Calculated properties

formula  space group  method  remark  ΔH_f [eV/atom]
Ca3Ti2SnO9  Amm2  GGA-PBE  -  -2.8
trigonal Si6O  P-31c, No. 163  WC  doubtful: it includes the strain energy of another functional's geometry  0.1